Calculated properties

- CaSc2Te3 in P-3m1, (01-12) surface: r²SCAN+rVV10 surface energy 0.51 J/m²
- hexagonal Cd<sub>2</sub>Ag<sub>3</sub>Ba(11-20) slab in No. 191: r²SCAN surface energy 0.70 J/m²
- tetragonal FePrGe<sub>3</sub>(213) slab in No. 107: r²SCAN surface energy 1.09 J/m²
- orthorhombic SnCa<sub>3</sub>F<sub>2</sub>(130) slab in No. 62: r²SCAN (remark: perhaps lowered by a distortion) surface energy 0.76 J/m²
- tetragonal HgAg<sub>2</sub>GeSe<sub>4</sub>(103) slab in No. 82: r²SCAN surface energy 0.31 J/m²
- cubic AgCu<sub>4</sub>Nd(311) slab in No. 216: r²SCAN surface energy 1.38 J/m²
- cubic Be<sub>4</sub>TeO<sub>7</sub>(110) slab in No. 216: r²SCAN surface energy 1.28 J/m²
- orthorhombic LaTlF<sub>4</sub>(001) slab in No. 62: r²SCAN surface energy 0.17 J/m²
- triclinic Bi(N<sub>3</sub>)<sub>3</sub> (bismuth triazide) in No. 2, (102) surface plane: r²SCAN surface energy 0.21 J/m²
- NiAuIn4 in P4/mmm, (201) surface, no spin: r²SCAN surface energy 0.89 J/m²
- MgAl2O4 spinel in Fd-3m, (100) surface, another cut: r²SCAN surface energy 1.69 J/m² [experiment: MgAl2O4 (spinel, Fd-3m): mean surface energy = 1.8 J/m² (surface enthalpy, derived indirectly, oxide melt solution calorimetry)]
- tetragonal Pt<sub>8</sub>Zr(411) slab in No. 139: r²SCAN surface energy 1.96 J/m²